| Crystal | Space group | Case | Theory | N(E) within ~0.2 eV of E<sub>F</sub> [states/eV per atom] | Average Fermi velocity [10⁵ m/s] |
|---|---|---|---|---|---|
| InLaN<sub>2</sub> | P4/mmm, tetragonal | lattice parameters set to LaYN<sub>2</sub> values | PBEsol | 0.320 | 3.012 |